First-principles data

Formula & Space group & System & Theory & Remark & Result \\
\hline
Na$_2$HCl & #166 & -1% biaxial strain in the (10-10) plane & PBEsol & - & strain energy 0.824 meV atom⁻¹; mean in-plane normal stress in the tension-positive convention -0.462 GPa \\
Ti$_3$Mo$_5$CN$_7$ & #8 & +2.4% biaxial strain in the (010) plane & PET-OMAD-S (machine-learned potential) & - & strain energy 22.86 meV atom⁻¹; mean in-plane normal stress in the tension-positive convention 15.15 GPa \\
La$_2$ScAlO$_6$ & #87 & +1% biaxial strain in the (100) plane & PET-MAD-S 1.6 (machine-learned potential) & - & strain energy 2.668 meV atom⁻¹; mean in-plane normal stress in the tension-positive convention 3.481 GPa \\
rhombohedral BaTiO3 & R3m & -0.8% biaxial strain in the (0001) plane & PET-MAD-S 1.6 (machine-learned potential) & - & strain energy 1.608 meV atom⁻¹; mean in-plane normal stress in the tension-positive convention -2.522 GPa \\
tetragonal PbTiO3 & P4mm & -0.5% uniaxial strain along [001] & PBEsol & - & strain energy 0.092 meV atom⁻¹; σ (uniaxial, tension positive) -0.120 GPa \\
cubic perovskite CsCaCl3 & Pm-3m & -1.5% biaxial strain in the (110) plane & r²SCAN+rVV10 & - & strain energy 2.524 meV atom⁻¹; mean in-plane normal stress in the tension-positive convention -0.893 GPa \\
SiGe$_9$ & #44 & -0.5% biaxial strain in the (100) plane & GFN1-xTB (tight binding) & - & strain energy 0.490 meV atom⁻¹; mean in-plane normal stress in the tension-positive convention -0.652 GPa \\
Hf$_{2}$SrBaO$_{6}$ & P4/mmm & +0.8% uniaxial strain along [100] & PBEsol & - & strain energy 0.827 meV atom⁻¹; σ (uniaxial, tension positive) 2.526 GPa \\
Mg$_2$Zn$_3$O$_5$ & #44 & -0.5% biaxial strain in the (001) plane & rigid-ion Morse (force field) & - & strain energy 0.133 meV atom⁻¹; mean in-plane normal stress in the tension-positive convention -0.367 GPa \\
K$_6$Si$_2$O$_7$ & #14 & +0.8% uniaxial strain along [010] & PET-OMAD-S (machine-learned potential) & - & strain energy 0.197 meV atom⁻¹; σ (uniaxial, tension positive) 0.469 GPa \\
perovskite barium tin oxide & - & +1% uniaxial strain along [111], other dimensions held & vdW-DF2 & - & strain energy 1.051 meV atom⁻¹; σ (uniaxial, tension positive) 2.108 GPa \\
orthorhombic tridymite (SiO2) & C2221 & +1.5% uniaxial strain along [100] & WC & - & strain energy 0.599 meV atom⁻¹; σ (uniaxial, tension positive) 0.909 GPa \\
Sn$_2$GeSi & #115 & +1% uniaxial strain along [110], other dimensions held & r2SCAN & - & strain energy 0.730 meV atom⁻¹; σ (uniaxial, tension positive) 0.965 GPa \\
tetragonal spinel lithium zinc niobate & - & -0.5% biaxial strain in the (100) plane & PBEsol & - & strain energy 0.466 meV atom⁻¹; mean in-plane normal stress in the tension-positive convention -1.091 GPa \\
ZrTaNbN$_3$ & #44 & +2.4% biaxial strain in the (001) plane & PET-OMAD-S (machine-learned potential) & - & strain energy 16.95 meV atom⁻¹; mean in-plane normal stress in the tension-positive convention 9.999 GPa \\
Cd$_3$HgTe$_4$ & #8 & +2% biaxial strain in the (100) plane & Stillinger-Weber (force field) & - & strain energy 6.400 meV atom⁻¹; mean in-plane normal stress in the tension-positive convention 1.485 GPa \\
WMoN$_2$ & #194 & +1.5% biaxial strain in the (0001) plane, other dimensions held & PBE & doubtful & strain energy 11.65 meV atom⁻¹ \\
BN (boron nitride) & #187 & +2% biaxial strain in the (0001) plane, other dimensions held & rev-vdW-DF2 & - & strain energy 22.64 meV atom⁻¹; mean in-plane normal stress in the tension-positive convention 19.63 GPa \\
ZrSiC$_2$ & #186 & +3% biaxial strain in the (0001) plane, other dimensions held & PBEsol & - & strain energy 25.65 meV atom⁻¹; mean in-plane normal stress in the tension-positive convention 9.861 GPa \\
Al$_3$PAs$_2$ & #156 & +1.5% biaxial strain in the (0001) plane, other dimensions held & WC & - & strain energy 5.684 meV atom⁻¹; mean in-plane normal stress in the tension-positive convention 2.673 GPa \\
Na$_2$BiSbO$_6$ & #146 & +1% biaxial strain in the (0001) plane & r2SCAN & - & strain energy 2.040 meV atom⁻¹; mean in-plane normal stress in the tension-positive convention 2.579 GPa \\
Sn$_2$PtSe$_6$ & #164 & +1.2% uniaxial strain along [11-20] & PBE+D3(BJ) & - & strain energy 0.832 meV atom⁻¹; σ (uniaxial, tension positive) 1.016 GPa \\
Ta2NbCo9 & P-3m1 & +3% uniaxial strain along [11-20] & PET-OMat-S (machine-learned potential) & - & strain energy 9.080 meV atom⁻¹; σ (uniaxial, tension positive) 7.772 GPa \\
GeSi$_3$ & #156 & +2% biaxial strain in the (10-10) plane & LDA & - & strain energy 9.769 meV atom⁻¹; mean in-plane normal stress in the tension-positive convention 3.851 GPa \\
InGaAlAs3 & P3m1 & +1.5% uniaxial strain along [11-20], other dimensions held & SevenNet-0 (machine-learned potential) & - & strain energy 1.510 meV atom⁻¹; σ (uniaxial, tension positive) 1.247 GPa \\
HgZn$_2$Sn$_3$P$_6$ & #115 & +3% biaxial strain in the (001) plane, other dimensions held & PBE & - & strain energy 17.66 meV atom⁻¹; mean in-plane normal stress in the tension-positive convention 3.684 GPa \\
SrCaCu$_2$O$_4$ & #123 & -1% biaxial strain in the (110) plane & PET-OMat-S (machine-learned potential) & - & strain energy 1.978 meV atom⁻¹; mean in-plane normal stress in the tension-positive convention -2.526 GPa \\
Na2CO3 & C2/m & +0.75% biaxial strain in the (001) plane & PBE & - & strain energy 0.341 meV atom⁻¹; mean in-plane normal stress in the tension-positive convention 0.807 GPa \\
TaAg$_3$ & #221 & +3% uniaxial strain along [111], other dimensions held & PBE & doubtful & strain energy 7.877 meV atom⁻¹ \\
TiWAl$_6$ & #12 & +3% uniaxial strain along [010] & EAM (force field) & doubtful: it relaxed to a cell whose proportions differ from the given one's by over 8% & strain energy 1.939 meV atom⁻¹; σ (uniaxial, tension positive) 1.131 GPa \\
GeTaVS6 & - & sheet, +1.5% uniaxial strain in its plane, at right angles to a shortest lattice vector & PBE & - & strain energy 1.542 meV atom⁻¹; σ$_{2D}$ (uniaxial, tensile positive) 0.989 N/m \\
hcp Al & P63/mmc & -1% biaxial strain in the (0001) plane & PBE & doubtful & strain energy 0.804 meV atom⁻¹ \\